DFT results

| crystal | space group | theory | cell volume per atom [Å3/atom] |
|---|---|---|---|
| ordered In₀.₈Al₀.₂P₀.₂As₀.₈ | Imm2, orthorhombic | r2SCAN meta-GGA | 26.7 |